crystal & symmetry & method & energy separation between the two highest valence bands [eV] \\
\hline
ZnS2O7 & P-1 & r2SCAN meta-GGA & 0.11 \\